Computed values

gas-phase dissociative electron attachment e⁻ + ZnMe(SH) → Zn(SH)⁻ + CH3 | CCSD(T)//ωB97X-D3(BJ) (remark: not checked against measurements) | thermochemical threshold at 0 K 1.44 eV
gas-phase dissociative electron attachment e⁻ + nHexNH2 → NH2CH2CH2CH2CH2 + C2H5⁻, parent molecule: hexylamine | B2GP-PLYP-D3(BJ)//ωB97X-D3(BJ) (remark: not checked against measurements) | thermochemical threshold at 0 K 3.97 eV
gas-phase dissociative electron attachment e⁻ + GaMeI → GaI + CH3⁻ | ωB97M-V//ωB97X-D3(BJ) (remark: not checked against measurements) | thermochemical threshold at 0 K 0.86 eV
gas-phase ion-pair formation e⁻ + SiMe3(CH2tBu) → SiMe2(CH2tBu)⁺ + CH3⁻ + e⁻ | r2SCAN-D4//ωB97X-D3(BJ) (remark: not checked against measurements) | thermochemical threshold at 0 K 9.67 eV
the gas-phase ion-pair formation e⁻ + W(vinyl)F5 → WF5⁻ + C2H3⁺ + e⁻ | PBE0-D3(BJ)//ωB97X-D3(BJ) (remark: not checked against measurements) | thermochemical threshold at 0 K 8.84 eV
process AlH3(CO)(g) + e⁻ → AlH2(CO)(g) + H⁺(g) + 2e⁻ | ωB97M-V//ωB97X-D3(BJ) (remark: not checked against measurements) | thermochemical threshold at 0 K 16.69 eV
gas-phase dissociative electron attachment e⁻ + CuCp(SMe2) → Cu(SMe2)⁻ (as loosely held pieces) + Cp | B2GP-PLYP-D3(BJ)//ωB97X-D3(BJ) (remark: not checked against measurements; a ground state's spin is unsure) | thermochemical threshold at 0 K 2.78 eV
the gas-phase dissociative ionization e⁻ + InMe2(CH2SiMe3) → InMe(CH2SiMe3) + CH3⁺ + 2 e⁻ | PBE0-D3(BJ)//ωB97X-D3(BJ) (remark: not checked against measurements) | thermochemical threshold at 0 K 12.58 eV
dissociative electron attachment to gas-phase TaO2Br yielding TaO2⁻ + Br | ωB97M-V//ωB97X-D3(BJ) (remark: not checked against measurements) | thermochemical threshold at 0 K 1.63 eV
gas-phase dissociative ionization e⁻ + SiF(OMe)3 → Si(OMe)3⁺ + F + 2 e⁻ | PBE0-D3(BJ)//ωB97X-D3(BJ) (remark: not checked against measurements) | thermochemical threshold at 0 K 12.96 eV
electron-impact fragmentation of OsO2Cl gas into the cation OsOCl⁺ and the atomic anion O⁻ | r2SCAN-D4//ωB97X-D3(BJ) (remark: not checked against measurements; a ground state's spin is unsure) | thermochemical threshold at 0 K 14.03 eV
fragmentation of an isolated Zn(SiCl3)Cl molecule into ZnCl⁻ and SiCl3 upon electron attachment | PBE0-D3(BJ)//ωB97X-D3(BJ) (remark: not checked against measurements) | thermochemical threshold at 0 K 0.89 eV
electron-impact fragmentation of WCl2Br3 gas into the cation WClBr3⁺ and the atomic anion Cl⁻ | r2SCAN-D4//ωB97X-D3(BJ) (remark: not checked against measurements) | thermochemical threshold at 0 K 6.99 eV
dissociative electron attachment to gas-phase MoOCl(NH2) yielding MoO(NH2)⁻ + Cl | ωB97M-V//ωB97X-D3(BJ) (remark: not checked against measurements; a ground state's spin is unsure) | thermochemical threshold at 0 K 3.51 eV
electron-impact cracking of ScH2(OH) gas to ScH(OH)⁺ + H + 2e⁻ | PBE0-D3(BJ)//ωB97X-D3(BJ) (remark: not checked against measurements) | thermochemical threshold at 0 K 9.21 eV
gas-phase ion-pair formation e⁻ + C6H6 → Ph⁺ + H⁻ + e⁻, parent molecule: benzene | CCSD(T)//ωB97X-D3(BJ) (remark: not checked against measurements) | thermochemical threshold at 0 K 12.31 eV
electron-impact cracking of WHCl gas to WH⁺ + Cl + 2e⁻ | r2SCAN-D4//ωB97X-D3(BJ) (remark: not checked against measurements) | thermochemical threshold at 0 K 12.61 eV
the gas-phase dissociative electron attachment e⁻ + InOI → InI⁻ + O | B2GP-PLYP-D3(BJ)//ωB97X-D3(BJ) (remark: not checked against measurements) | thermochemical threshold at 0 K 1.74 eV
gas-phase dissociative ionization e⁻ + Ir(MeCp)(C4H6) → Ir(MeCp) + 1,3-C4H6⁺ + 2 e⁻, ligand: butadiene | PBE0-D3(BJ)//ωB97X-D3(BJ) (remark: not checked against measurements) | thermochemical threshold at 0 K 13.53 eV
dissociation of an isolated SiOI2 molecule into SiI2 and O⁻ upon capture of a free electron | r2SCAN-D4//ωB97X-D3(BJ) (remark: not checked against measurements) | thermochemical threshold at 0 K 4.15 eV
gas-phase dissociative ionization e⁻ + ZnEt2(NH3) → ZnEt(NH3) + C2H5⁺ + 2 e⁻ | B2GP-PLYP-D3(BJ)//ωB97X-D3(BJ) (remark: not checked against measurements) | thermochemical threshold at 0 K 10.91 eV
process GeFI(g) + e⁻ → GeI(g) + F⁺(g) + 2e⁻ | CCSD(T)//ωB97X-D3(BJ) (remark: not checked against measurements) | thermochemical threshold at 0 K 22.59 eV
the gas-phase dissociative ionization e⁻ + ScH(NHMe)2 → ScH(NHMe)⁺ + NHMe + 2 e⁻ | PBE0-D3(BJ)//ωB97X-D3(BJ) (remark: not checked against measurements) | thermochemical threshold at 0 K 9.91 eV
fragmentation of an isolated AlCl3(AsH3) molecule into AlCl3⁻ and AsH3 upon electron attachment | CCSD(T)//ωB97X-D3(BJ) (remark: not checked against measurements) | thermochemical threshold at 0 K -0.72 eV